DFT results

bare Ru(0001), reaction HfI4 → HfI3* + I* at a full inhibitor layer of acetylacetone (enol) (bound by Hacac → C5H7O2* + ½ H2; 2.5 per nm²), 1.57 nm² cell, gas at 10 Pa
functional: transition-state theory on optB88-vdW//r²SCAN+rVV10
remark: not checked against measurements; from a constrained structure, not a true saddle; other bonds change too; the inhibitors move aside, over an unknown barrier; with estimated vibrations
log10 of the back-reaction rate constant in s⁻¹ at 250 °C: 11.7

gas-phase dissociative electron attachment e⁻ + C5Me5H → C10H15⁻ (SMILES [CH2]C1=C(C)C(C)C(C)=C1C) + H, parent molecule: pentamethylcyclopentadiene
functional: PBE0-D3(BJ)//ωB97X-D3(BJ)
remark: not checked against measurements
minimum energy thermochemically required for the reaction at 0 K: 3.06 eV

amorphous SiO2 with 4.1 OH per nm², reaction SiMe2(nBu)(NMe2) → SiC8H21N(H)* (in which the surface's O-H bond parts, with what it took from the surface in brackets; SiMe2(nBu)(NMe2) = butyl(dimethylamino)dimethylsilane), 1.45 nm² cell, gas at 10 Pa
functional: transition-state theory on optB88-vdW//r²SCAN+rVV10
remark: r2SCAN+rVV10 missed its lab check on sticking probabilities; one patch of a glass that a learned potential made; the saddle may be that of another motion; the slab has a lower form
log10 of the rate constant from the adsorbed state in s⁻¹ at 250 °C: 9.2

gas-phase dissociation B(OMe) → B + OCH3
functional: CCSD(T)//ωB97X-D3(BJ)
remark: not checked against measurements
0 K bond dissociation energy: 6.21 eV